Q: What does HSE06-D3(BJ)//r2SCAN+rVV10 give for the reaction F* + HfCl4 → Cl* + HfFCl3 at a full inhibitor layer of aniline (bound by aniline → aniline*; 3.3 per nm²), less one molecule per cell, on HfO2 (amorphous, 6.7 surface F per nm²) (1.19 nm² cell) (remark: not checked against measurements; one patch of a glass that a learned potential made; the slab has a lower form)?
A: The apparent barrier (transition state vs. separated reactants) is -1.63 eV, the reaction barrier from the adsorbed state is 0.02 eV, the inhibitor-induced shift in transition-state energy (inhibited minus uninhibited surface, each at its best site) is -0.33 eV, the E(adsorbed products) − E(separated reactants) is -2.56 eV and the net reaction energy with reactants and products at infinite separation is -0.17 eV.